* MoTaSnSe6 [P3m1]: rVV10 calculated bandgap 0.0 eV
* SrMg2Sn2 [I4/mmm], under uniaxial strain of +1.2% in the [110] direction: MACE-MPA-0 (machine-learned potential) mean atomic volume 28 Å³ per atom
* LiSnBr3 [P21/m], +1.12% [100]/[010] shear strain: r2SCAN (remark: without LO-TO splitting) highest phonon wavenumber at q = 0 (without LO–TO splitting) 329 1/cm
* GeSi2 [P-3m1], (0001)-plane biaxial strain: +3%: Tersoff (force field) elastic strain energy 22.86 meV per atom, direction-averaged in-plane stress σip (positive for tension) 5.605 GPa
* BaIBr [F-43m]: LAK (remark: doubtful: it includes the strain energy of another functional's geometry) mixing energy relative to BaI2 and BaBr2 in the Fm-3m structure 29.82 meV per atom
* YNiSi [P4/nmm]: PET-OMat-S (machine-learned potential) elastic stiffness constant C44 53.84 GPa, νH 0.276, speed of sound (longitudinal, polycrystalline) 5.502 km/s, S-wave velocity of the polycrystalline material 3.062 km/s, ΘD (elastic) 389.6 K
* Ta6NiPt3 [Amm2], (100)-plane biaxial strain: -0.75%: EAM (force field) wavenumber of the lowest-lying optical phonon at the Brillouin zone centre (negative if imaginary) 38.97 1/cm
* CuGaSeS [Cc]: PET-OMAD-S (machine-learned potential) S-wave velocity of the polycrystalline material 2.426 km/s, ΘD (elastic) 299.0 K
* Li2YO6I [R-3], P = 12 GPa: r2SCAN wavenumber of the lowest-lying optical phonon at the Brillouin zone centre (negative if imaginary) 172.2 1/cm, average electronic part of the relative permittivity 3.418, mean long-wavelength refractive index 1.849, birefringence (ne − no) 0.025
* ZrTiSe2Te2 [P2/m]: rVV10 formation energy from the elements -1.0 eV atom⁻¹
* CuInSiSe4 [I-4]: PBEsol (remark: doubtful) average electronic part of the relative permittivity 9.035, average lattice thermal conductivity at room temperature 4.386 W m-1 K-1, κ_lat ⊥ c at room temperature 3.883 W m-1 K-1, c-axis κ_lat at room temperature 5.392 W m-1 K-1, orientation-averaged phonon thermal conductivity at room temperature for isotopically pure material 4.439 W m-1 K-1, mean long-wavelength refractive index 3.006
* AgBr3 [R-3m]: PBEsol (remark: without LO-TO splitting) highest phonon wavenumber at q = 0 (without LO–TO splitting) 178 1/cm